Calculated properties

Q: What does r²SCAN+rVV10 give for a surface O atom (bonded to 2 Hf, and to C of the adsorbate; level with the adsorbate-free surface's top heavy atom) beside intact adsorbed dicobalt hexacarbonyl tert-butylacetylene on bare, unpassivated (-111) surface of the monoclinic polymorph of HfO2 (coverage 0.76 per nm²) (remark: at best metastable, as a reacted form is lower)?
A: The O-Hf bond length (min) is 2.11 angstrom, the d_max(O–Hf) is 2.27 angstrom and the O–C(ads) bond length is 1.32 angstrom.